DFT results

* the aqueous cleavage of the Si-O bond of SiF3-OSiH3 (a cluster model of SiO2) by HF, 4 further explicit waters, etchant at 1 mol/L, associative path: LC-ωPBE-D3(BJ)/SMD//B3LYP-D4 (remark: this method missed its lab check) Gibbs energy barrier at 25 °C (largest rise from the reactants or any minimum reached first) 27.9 kJ/mol, log10 of the Eyring rate per bond in s⁻¹ (25 °C, 1 mol/L of etchant) 7.9
* aqueous [Cd(H3SiO4)2(H2O)4] complex, octahedral, singlet, ligand bound by 2 O, protonated at O ×6; ligand, in any protonation state: silicate: B3LYP-D4/C-PCM with no outer waters highest harmonic wavenumber 3829 cm-1
* OH/H-terminated Si(100)-(2×1) (one of each per dimer, all OH on the same side of the dimer row), C atom (bonded to 3 H and B; one of 3 alike) of intact adsorbed BMe3, surface concentration Γ = 0.85 nm⁻²: PBEsol ΔSCF on r2SCAN+rVV10 geometries (remark: its lab check passed, but had no case like this; the surface is metastable, as it has a lower form) core-level C 1s binding energy (from the vacuum level of the adsorbate-free surface, calibrated to one measured line) 287.57 eV
* alpha-aluminum(III) oxide, Mn-for-Al substitution, charge +1, spin 3/2, about C3 symmetry, nucleus: Al with 6 O at 1.84 to 2.02 Å, 3.57 Å from the atom with the most spin, mean of 3 alike: PBEsol on HSE06 geometries (remark: the isotropic part lacks core polarization) isotropic ²⁷Al hyperfine coupling a 2.15 MHz, axial ²⁷Al hyperfine coupling b (A∥ = a + 2b) 0.61 MHz